## LiCeZnAs2 in #156, (10-11) surface
r2SCAN+rVV10 results
remark: may be polar
γ_surf: 0.7 J/m²

## ScPtAl in #62, (100) surface
DFT (r2SCAN) results
γ_surf: 1.6 J/m²

## Ta2VB4 in Immm, (015) surface
DFT (PBEsol) results
γ_surf: 3.1 J/m²

## Lu3Ir3Ga8 in Immm, (010) surface
DFT (r2SCAN) results
γ_surf: 1.4 J/m²

## LaPb2Bi2 in #63, (010) surface
DFT (r2SCAN) results
γ_surf: 0.3 J/m²

## HfCu2P2 in #164, (10-13) surface
DFT (r2SCAN) results
γ_surf: 0.9 J/m²

## YCu4Al in #65, (010) surface
DFT (r2SCAN) results
γ_surf: 1.5 J/m²

## Ta2Si in #140, (332) surface
DFT (r2SCAN) results
γ_surf: 2.8 J/m²

## Ta6Nb3Ru in P21/m, (31-1) surface
DFT (r2SCAN) results
γ_surf: 2.5 J/m²

## AgCu7In8Te16 in I-4, (100) surface
DFT (r2SCAN) results
γ_surf: 0.3 J/m²

## Ca7Ge3N2 in Cmmm, (021) surface
DFT (r2SCAN) results
γ_surf: 0.9 J/m²

## LaAg2In in Fm-3m, (100) surface
DFT (r2SCAN) results
γ_surf: 1.1 J/m²

## CsAlO2 in Fd-3m, (111) surface
r2SCAN+rVV10 results
γ_surf: 1.1 J/m²

## chalcopyrite ZnGeP2, (213) surface
r2SCAN+rVV10 results
γ_surf: 1.1 J/m²

## Sr3Ta4O12F2 in #166, (10-14) surface
DFT (r2SCAN) results
γ_surf: 1.2 J/m²

## LiZnAs in #129, (102) surface
DFT (r2SCAN) results
γ_surf: 0.5 J/m²

## In31OsTe16S32 in #8, (001) surface
r2SCAN+rVV10 results
remark: may be polar
γ_surf: 0.5 J/m²

## Heusler Ni2TiGa, (110) surface, non-spin-polarized
DFT (r2SCAN) results
γ_surf: 1.9 J/m²

## La5CuAg4 in #123, (215) surface
DFT (r2SCAN) results
γ_surf: 0.9 J/m²

## Fe3AlGe in R-3m, (01-12) surface
DFT (r2SCAN) results
γ_surf: 1.7 J/m²

## Ba2Mg7 in #166, (10-11) surface
DFT (r2SCAN) results
γ_surf: 0.6 J/m²

## V3W4Mo4 in #12, (60-1) surface
DFT (r2SCAN) results
γ_surf: 3.4 J/m²

## In2AlP3 in I-4m2, (112) surface
DFT (r2SCAN) results
γ_surf: 1.0 J/m²

## ordered W0.625Mo0.375 in #123, (103) surface
DFT (r2SCAN) results
γ_surf: 3.6 J/m²